substitutional rhodium on an tungsten site in a-Ta40W35Si25, site-averaged by r2SCAN (remark: not checked against measurements; a learned potential made the glass; only 2 sites gave a value; sites were chosen for an easy hop of the host's atom) -> binding energy of the solute–V_W pair at neighbouring sites (positive = bound) 0.23 eV, vacancy-mediated migration barrier into an adjacent W vacancy 1.22 eV, Q − Q_self for the vacancy hop, with W as the self-diffusing atom (barrier difference less binding) -0.57 eV
substitutional rhenium on an tungsten site in a-W2N, site-averaged by RPBE on r2SCAN geometries (remark: not checked against measurements; a learned potential made the glass; sites were chosen for an easy hop of the host's atom) -> binding energy of the solute–V_W pair at neighbouring sites (positive = bound) 0.08 eV, vacancy-mediated migration barrier into an adjacent W vacancy 1.85 eV, Q − Q_self for the vacancy hop, with W as the self-diffusing atom (barrier difference less binding) 0.17 eV
substitutional iridium on an tungsten site in a-WSi2, site-averaged by PBEsol on r2SCAN geometries (remark: not checked against measurements; a learned potential made the glass; sites were chosen for an easy hop of the host's atom) -> binding energy of the solute–V_W pair at neighbouring sites (positive = bound) 0.43 eV, vacancy-mediated migration barrier into an adjacent W vacancy 1.90 eV, Q − Q_self for the vacancy hop, with W as the self-diffusing atom (barrier difference less binding) -0.88 eV
substitutional gallium on an tungsten site in a-W2N, site-averaged by PBEsol on r2SCAN geometries (remark: not checked against measurements; a learned potential made the glass; sites were chosen for an easy hop of the host's atom) -> binding energy of the solute–V_W pair at neighbouring sites (positive = bound) 0.07 eV
substitutional tin on an tungsten site in a-W4N, site-averaged by r2SCAN (remark: not checked against measurements; a learned potential made the glass; only 2 sites gave a value; sites were chosen for an easy hop of the host's atom) -> binding energy of the solute–V_W pair at neighbouring sites (positive = bound) 0.88 eV
Ir on W's site in amorphous WN, mean over sites by r2SCAN (remark: not checked against measurements; a learned potential made the glass; some hops differ from the host atom's; only 2 sites gave a value; sites were chosen for an easy hop of the host's atom) -> binding energy of the solute–V_W pair at neighbouring sites (positive = bound) 0.24 eV, Q − Q_self for the vacancy hop, with W as the self-diffusing atom (barrier difference less binding) -0.32 eV
Rh on W's site in amorphous WN, mean over sites by r2SCAN (remark: not checked against measurements; a learned potential made the glass; some hops differ from the host atom's; sites were chosen for an easy hop of the host's atom) -> binding energy of the solute–V_W pair at neighbouring sites (positive = bound) -0.28 eV
Bi on W's site in amorphous W2N, mean over sites by PBEsol on r2SCAN geometries (remark: not checked against measurements; a learned potential made the glass; sites were chosen for an easy hop of the host's atom) -> binding energy of the solute–V_W pair at neighbouring sites (positive = bound) 1.01 eV